Computed values

[B3LYP-D4/C-PCM] the aqueous cleavage of the Si-O bond of Si(OH)F2-OSi(OH)3 (a cluster model of SiO2) by HF with HCl, 3 further explicit waters, etchant at 1 mol/L, its parts already together, associative path (remark: this method missed its lab check): Gibbs energy rise at 25 °C (between the two points that set ωB97M-V's barrier) = 25.4 kJ/mol
[r2SCAN ΔSCF on r2SCAN+rVV10 geometries] bare, unpassivated (001) surface of the monoclinic polymorph of HfO₂, Cl atom (bonded to Cl, and to O and Hf of the surface) of intact adsorbed Cl2, at a coverage of 0.95/nm² (remark: not checked against measurements; the surface is metastable, as it has a lower form; partly dissociated, with a bond stretched by over 18%; at best metastable, as a reacted form is lower; a bond of the surface opens; less sure, as electrons probably drifted into a level that the hole pulls down): core-level Cl 2p3/2 binding-energy shift (relative to Cl bonded to Cl in gaseous Cl2) = -1.37 eV, final-state (screening) part of the Cl 2p3/2 shift (relative to Cl bonded to Cl in gaseous Cl2) = -2.52 eV
[RPBE ΔSCF on r2SCAN+rVV10 geometries] clean Ir(111) surface, N atom (in C8H20N2Si; bonded to 2 C and Si) of reacted SiH2(NEt2)2 (split into C8H20N2Si (on Ir) and 2 × H (on Ir)), at a coverage of 0.63/nm² (remark: its lab check passed, but had no case like this; other products may be lower): core-level N 1s binding energy (from the Fermi level, calibrated to one measured line) = 398.06 eV
[HSE06] GaAl7N8 [Cm], interstitial Pd, an ordered alloy (remark: a lower state may be missing; less sure for a partly filled d or f shell; a charge may not be stable; the host's gap may be too narrow; this method missed its lab check): transition level above valence band (+3/+2) = 0.26 eV, transition level below conduction band (+3/+2) = 4.97 eV, transition level above valence band (-1/-2) = 4.81 eV, transition level below conduction band (-1/-2) = 0.42 eV
[ωB97M-V//ωB97X-D3(BJ)] the gas-phase protolysis TiCpCl3 + CH3OH → Ti(CH3O)Cl3 + CpH: Eckart tunneling factor at the highest transition state (100 °C) = 3.3, Eckart tunneling factor at the highest transition state (200 °C) = 2, Eckart tunneling factor at the highest transition state (300 °C) = 1.6, Eckart tunneling factor at the highest transition state (400 °C) = 1.4
[r2SCAN on r2SCAN+rVV10 geometries] Al₂O₃(1-102) (α phase, clean surface), surface Al atom (bonded to 5 O, and to O of the adsorbate; 0.2 Å below the adsorbate-free surface's top heavy atom) beside intact adsorbed EtOH, at a coverage of 0.82/nm²: Bader charge of Al (ground state) = 2.51 e, Bader charge of Al (with the core hole, counting its charge) = 2.96 e
[ωB97M-V/SMD//B3LYP-D4] H₃PO₄-induced Zr–O bond scission in ZrF₃-OSi(OH)₃ (a cluster representing zirconium silicate) in water, 3 additional explicit water molecules, 1 M etchant, pathway in which the metal first binds the incoming group (remark: this method missed its lab check; includes the metal's uptake of water; the metal may hold too few waters; forms with a further bridge, which can be much lower, were left out): electronic energy of the product complex relative to the separated reactants = -154.5 kJ/mol
[transition-state theory on HSE06-D3(BJ)//r2SCAN+rVV10] (2×1)-reconstructed Si₀.₅Ge₀.₅(100) surface with each dimer atom terminated by one fluorine atom, etch step (*Ge)(*Si)GeF2 + HF(g) → (*Si)GeF3 + *GeH (HF breaking the Ge-Ge back bond; once the site has reacted with 1 F2), reacting Ge with initial Ge–F 1.72, 1.78 Å, Ge–Si 2.40 Å and Ge–Ge 2.43 Å, 2.43 Å bond cleaved, 1.22 nm² supercell (remark: r2SCAN+rVV10 missed its lab check on barriers; one random arrangement of the alloy): log10 of the rate of crossing the barrier in s⁻¹ (from the gas at 1 Torr, per free site, 25 °C) = -24.4, log10 of the rate of crossing the barrier in s⁻¹ (from the gas at 1 Torr, per free site, 250 °C) = -12.8, log10 of the rate of crossing the barrier in s⁻¹ (from the gas at 1 Torr, per free site, 600 °C) = -6.5, log10 of the rate constant of crossing the barrier in s⁻¹ (from the adsorbed state, 25 °C) = -21.2, log10 of the rate constant of crossing the barrier in s⁻¹ (from the adsorbed state, 250 °C) = -6.8, log10 of the rate constant of crossing the barrier in s⁻¹ (from the adsorbed state, 600 °C) = 0.9
[r2SCAN ΔSCF] diamond cubic Si [Fd-3m], Pt on Si's site next to interstitial Li, charge +1, atom: Si with 1 Pt at 2.36 Å, 3 Si at 2.38 Å and 1 Li at 2.68 Å, 2.4 Å from the defect (remark: such values missed their lab check; the ground state's spin is unsure; one k-point can split like atoms by about 0.3 eV; the frozen core may make Si's shifts 10 to 20% too large; less sure, as charge may have moved towards the hole): core-level Si 2p binding-energy shift (relative to the perfect crystal) = 0.43 eV, final-state (screening) part of the Si 2p shift (relative to the perfect crystal) = -0.22 eV
[r2SCAN+rVV10//rev-vdW-DF2] SiCl₄ on Co/Si-terminated CoSi(100) with 13.7 preadsorbed Si atoms per nm², slab area 1.17 × 10⁻¹⁴ cm² per cell (remark: the same calculation in rev-vdW-DF2 missed its lab check on clean surfaces; the slab's lower magnetic state isn't used; it binds differently on the clean surface): change in adsorption energy from the clean surface (positive if weaker) = 0.29 eV
[r2SCAN] C on Hf's site near the interface of monoclinic HfO2(001) on amorphous SiO2, 0.4 Å into the monoclinic HfO2 from interface 2, at a site bonded to 7 O (remark: one site in one model; one charge is only metastable; includes a wider rearrangement of the stack; the same calculation in HSE06 missed its lab check): transition level above valence band of monoclinic HfO2 (0/-1) = 4.62 eV
[PBEsol on r2SCAN+rVV10 geometries] vacuum-separated ZrO₂ (001) slab containing 6 cation planes and constructed from the non-centrosymmetric orthorhombic structure (space group Pca2_1), c-axis polarization, 1×2 cell (53 Å²) containing 1 O vacancy and 2 Sc in place of Zr, the dopants in the outermost cation plane on the P+ side, with 2 OH⁻ adsorbed on P+ and 2 H⁺ on P− (remark: the same calculation in r2SCAN+rVV10 missed its lab check; includes a lasting rearrangement of the host; the doped film is only metastable with the dopants in the middle; includes a lasting rearrangement of the host with the dopants in the middle; includes a rearrangement of a face with the dopants in the middle): segregation energy from the film's middle (negative if favorable) = -0.154 eV per Sc
[rev-vdW-DF2] an adatom of Mn on free-standing monolayer 2H-WS2 (remark: such values missed their lab check): transition level above valence band (+2/+1) = -0.51 eV, transition level below conduction band (+2/+1) = 2.38 eV, transition level relative to the vacuum level (+2/+1) = -6.44 eV
[rev-vdW-DF2] Pd on 1L 1T-SnS₂ (one adsorbed atom) (remark: the same calculation in r2SCAN+rVV10 missed its lab check on metal adatoms): adsorption energy from the free atom (negative if bound) = -3.413 eV
[r2SCAN] amorphous In-Ga-Zn-O (In:Ga:Zn = 2:1:3), O atom (bonded to 1 Ga and 2 Zn; 3.67 Å from the defect) at an O vacancy (charge +2; the missing O was bonded to 2 In and 2 Zn; nearest metals Zn at 2.1 Å, In at 2.3 Å, In at 2.3 Å, Zn at 2.4 Å and Zn at 3.5 Å) (remark: not checked against measurements; a learned potential made the glass; without the cell's charged background, about 0.2 eV higher per unit of positive charge; with the core hole its sign may differ): initial-state O 1s binding-energy shift (relative to its element's mean in the defect-free film) = 0.34 eV, initial-state O 1s binding-energy shift (relative to the same atom without the defect) = -0.05 eV
[r2SCAN+rVV10//rev-vdW-DF2] Cu(dmap)2* to Cu(CH₃N(CH₃)CH₂C(CH₃)O)(dmap)* + H* step on Al-terminated θ-CuAl₂(001) at a C₂H₅ precoverage of 5.5 per nm², 1.83 nm² cell, dmap: 1-dimethylamino-2-propoxide (remark: the same calculation in rev-vdW-DF2 missed its lab check on clean surfaces' barriers; the surface itself rearranges; the layer rearranges into a higher form than its reference, and a lower one may exist): energy of the transition state relative to the gas-phase reactant = 0.69 eV
[ωB97X-D3(BJ)] reactant complex of the gas-phase oxidative addition NbHCp2 + SiH2Cl2 → NbH(SiH2Cl)Cp2Cl, triplet spin state: Si-Cl distance (bond that the reaction breaks) = 2.05 Å, Si-Cl Mayer bond order (bond that the reaction breaks) = 1.11, Nb-Si distance (bond that the reaction forms) = 3.98 Å, Nb-Si Mayer bond order (bond that the reaction forms) = 0.07, Nb-Cl distance (bond that the reaction forms) = 3.77 Å, Nb-Cl Mayer bond order (bond that the reaction forms) = 0.04
[RPBE//rev-vdW-DF2] RuO4 adsorbed on Ru/Si-terminated CsCl-type RuSi(110) precovered with 16.5 Ru per nm², slab area 0.97 × 10⁻¹⁴ cm² per cell (remark: the same calculation in rev-vdW-DF2 missed its lab check on clean surfaces; the surface itself rearranges; it may split as it lands): adsorption energy (negative if bound) = -5.35 eV, change in adsorption energy from the clean surface (positive if weaker) = -2.20 eV
[r2SCAN] amorphous indium gallium oxide with an atomic In:Ga ratio of 1:2, O atom (neighbours Ga at 1.87 Å (which has 4 O), Ga at 2.02 Å (3 O), In at 2.10 Å (5 O), In at 2.34 Å (6 O); 2.65 Å from the defect) at an O vacancy holding two H (charge 0; as two H on metals; the missing O was bonded to 2 Ga; nearest metals Ga at 1.7 Å, Ga at 1.9 Å, Ga at 2.6 Å, In at 3.4 Å and In at 3.5 Å) (remark: such values missed their lab check; a learned potential made the glass; includes a lasting rearrangement of the glass): quadrupole coupling C_Q of ¹⁷O = 3.12 MHz, field-gradient asymmetry η = 0.63
[r2SCAN+rVV10] adsorbed Sb cluster of size n = 6 on Pt(111), not reacted with the substrate (remark: this method missed its lab check; a larger cell may hold a lower, longer shape; the program warned about an electronic state): energy of the heaped or upright form less the flat-lying form = 4.80 eV
[r2SCAN ΔSCF] BN [F-43m], Be on B's site next to O on N's site, charge 0, atom: N with 3 B at 1.52 to 1.54 Å and 1 Be at 1.63 Å, 1.6 Å from the defect (remark: such values missed their lab check): core-level N 1s binding-energy shift (relative to the perfect crystal) = -0.92 eV, initial-state part of the N 1s shift (relative to the perfect crystal) = -1.07 eV, final-state (screening) part of the N 1s shift (relative to the perfect crystal) = 0.15 eV
[HSE06 on r2SCAN geometries] amorphous In-Ga oxide (In:Ga = 1:5), O atom (bonded to 3 Ga; 2.70 Å from the defect) at an O vacancy with one H 3.2 Å away (charge -1; as H on metal; the missing O was bonded to 3 Ga; the metals nearest to the vacant site are Ga at 1.6 Å, In at 1.8 Å, Ga at 2.1 Å, Ga at 3.1 Å and Ga at 3.4 Å) (remark: such values missed their lab check; a learned potential made the glass; metals trap two of the electrons, and in HSE06 such forms are almost never as stable as charge +1): quadrupole coupling C_Q of ¹⁷O = 4.69 MHz
[r2SCAN with a full core hole] amorphous indium zinc oxide with an atomic In:Zn ratio of 1:2, O atom (neighbours Zn at 1.97 Å (which has 4 O), Zn at 1.98 Å (4 O), In at 2.10 Å (6 O), In at 2.27 Å (6 O)), no defects, quench #5, broadening = 1 eV, energy calibrated to expt. ZnO peak (remark: not checked against measurements; a learned potential made the glass): peak cross-section of the O K-edge absorption (1st of 4 peaks) = 0.99 Mb, peak cross-section of the O K-edge absorption (2nd of 4 peaks) = 0.90 Mb, peak cross-section of the O K-edge absorption (3rd of 4 peaks) = 0.90 Mb, peak cross-section of the O K-edge absorption (4th of 4 peaks) = 0.39 Mb
[HSE06] hexagonal lanthanum oxide [#164], Zr_La-V_O associate, charge +2, spin 1/2, on the O site with 4 La at a mean 2.39 Å, about C3v symmetry, nucleus: La with 6 O at 2.36 to 2.65 Å, with the most spin, mean of 3 alike (remark: hardly checked against measurements for such a metal; the orbital term is left out, and may be large; the isotropic part lacks core polarization): principal ¹³⁹La hyperfine value (smallest in size) = 208 MHz, principal ¹³⁹La hyperfine value (middle in size) = 209 MHz, principal ¹³⁹La hyperfine value (largest in size) = 285 MHz